DFT results

YMoRu (Imma); r2SCAN; EFG tensor eigenvalue Vzz for Y 3.46 ×10²¹ V/m²; ηQ(Y) 0.82; EFG tensor eigenvalue Vzz for Mo 4.55 ×10²¹ V/m²; ηQ(Mo) 0.67; magnitude of e²qQ/h at the Mo site 2.42 MHz; highest ν_NQR(Mo) 0.676 MHz
Bi6Rh7Y4 (Im-3m, no. 229); r2SCAN; shear modulus μ 49.9 GPa; Young's modulus of elasticity 131 GPa; Poisson's ratio 0.31; mass density 10.9 g cm⁻³; modulus of hydrostatic compression 118 GPa; elastic anisotropy index Aᵁ 0.01
RuFe2Hf3 (P4/mmm, no. 123); r2SCAN; plasma frequency ωp 3.40 eV; square root of the mean-square Fermi velocity 5.52 ×10⁵ m/s; resistivity–mean free path product (ρλ) 24.2 ×10⁻¹⁶ Ω m²; minimum plasma energy ħω_p 3.02 eV; largest principal plasma frequency 3.58 eV; ρ0λ along the best axis 22.0 ×10⁻¹⁶ Ω m²
SnYb2Ge2 (P4/mbm, no. 127); r2SCAN; 5p-projected electron count per Sn site in the occupied bands 2.4; EF-referenced center of mass of the occupied Sn 5p partial DOS -2.99 eV; 4s-projected electron count per Ge site in the occupied bands 1.3; EF-referenced center of mass of the occupied Ge 4s partial DOS -8.58 eV; 4p-projected electron count per Ge site in the occupied bands 2.8; EF-referenced center of mass of the occupied Ge 4p partial DOS -2.78 eV